Crystal, Symmetry, Case, Functional, Remark, Result
the transition state of the gas-phase ligand exchange Pt(CH3)2(cod) + SiCl4 → Pt(CH3)(cod)Cl + SiCl3CH3, -, "singlet path; cod: 1,5-cyclooctadiene", ωB97X-D3(BJ), -, breaking platinum–carbon bond distance 2.44 Å; Mayer bond order of the breaking Pt–C bond 0.29; breaking silicon–chlorine bond distance 2.36 Å; Mayer bond order of the breaking Si–Cl bond 0.72; forming Pt–Cl bond length 3.46 Å; MBO(Pt···Cl) for the bond being formed 0.16
the reaction CH3CHCH2* → CH3CHCH* + H* on Si/Ti-terminated Ti5Si3(0001), -, -, harmonic transition-state theory on optB88-vdW//rev-vdW-DF2, the same calculation in rev-vdW-DF2 missed its lab check on barriers; the program warned about an electronic state, "log10 k_fwd (s⁻¹) at 200 °C 6.0; log10 k_fwd (s⁻¹) at 300 °C 7.2; log10 k_fwd (s⁻¹) at 400 °C 8.1; log₁₀(k_−1/s⁻¹), reverse step, per site with θ = 1 for each reacting adsorbate, T = 300 °C -3.2; log10 of the reactive sticking coefficient at 300 °C 0.0"
amorphous indium gallium zinc oxide with an atomic ratio of In:Ga:Zn = 10:1:1, -, "In atom (bonded to 6 O at 2.13 to 2.30 Å), defect-free, quenched sample 7", r2SCAN with semicore states, "such values missed their lab check, which had only other elements; a learned potential made the glass", QCC C_Q for In-115 224 MHz
indium gallium zinc oxide, No. 160, "Ir_Zn defect, ordered model, charge +3, no free-carrier scattering, 1e20 defects/cm³", r2SCAN + T-matrix and Boltzmann transport, "this method missed its lab check on dopants that give free carriers; the defect's scattering is probably a little low; the real, disordered material conducts heat much less well", average phonon-defect scattering rate at 0.5 THz due to force-constant changes only 0.041 ns⁻¹; average phonon-defect scattering rate at 1 THz due to force-constant changes only 0.97 ns⁻¹; average phonon-defect scattering rate at 1.5 THz due to force-constant changes only 8.5 ns⁻¹; average phonon-defect scattering rate at 2 THz due to force-constant changes only 58 ns⁻¹; average phonon-defect scattering rate at 3 THz due to force-constant changes only 97 ns⁻¹; average phonon-defect scattering rate at 4 THz due to force-constant changes only 120 ns⁻¹